r2SCAN meta-GGA predicts that the (110) surface of monoclinic Ti₂Si₂O₇ (C2/m, monoclinic) (against: water) has an IE (semilocal DFT) of 4.51 eV and an electron affinity (semilocal DFT) of 3.47 eV.

r²SCAN+rVV10 predicts that the (100) surface of pyrite-type CdSe2 (Pa-3) has an IE (semilocal DFT) of 5.03 eV and an electron affinity (semilocal DFT) of 4.03 eV.